Calculated properties

tetragonal K2CoPtF6 in P4/mmm by CHGNet 0.3.0 (machine-learned potential) -> lowest zone-centre optic mode frequency (negative when imaginary) -169.2 1/cm
orthorhombic FeCoNi in Imm2, under uniaxial strain of -1% in the [100] direction by DFT (PBEsol) -> distance from Co to its farthest first-shell neighbor 2.496 angstrom, mean transverse normal strain 0.305 %
K2SnCl6 in P21/c by DFT (PBEsol) -> formation energy per atom -1.5 eV atom⁻¹ [measured: K2SnCl6 (Fm-3m): formation enthalpy -1518 kJ/mol (single crystal, 298 K)]
TaWS4 in P-6m2 by DFT-LDA -> volume 17 Å3/atom
fluorite-type NiSi2 by DFT (PBEsol) -> density ρ 4.843 g/cc, mean nearest-neighbour distance 2.339 angstrom, lattice parameter a 5.401 angstrom, average Ni-site bond length (8 nearest neighbors) 2.339 angstrom [measured: density 4.83 g/cm³ (cubic, 298 K), a = 5.395 Å (fluorite)]
orthorhombic GeHfO3 in Amm2 by PET-OMAD-S (machine-learned potential) -> volume 14 Å3/atom
monoclinic Ba2SrTi3O9 in Cm, -1% equibiaxial strain in (001) by DFT (PBE) -> calculated smallest direct gap 2.523 eV
rhombohedral Li2CaMn3O8 in R-3m by r2SCAN meta-GGA -> magnetic moment per atom 0.6 μB/atom